Computed values

| Crystal | Symmetry | Functional | Remark | Largest site-resolved magnetic moment [μB] | Saturation magnetization [T] | Magnetic energy difference ΔE = E_other − EFM (lowest-energy other order) [meV per magnetic atom] |
|---|---|---|---|---|---|---|
| Y2NiCrO6 | P21/c | DFT (r2SCAN) | the magnetic order is undecided | 1.78 | 0.43 | 1 |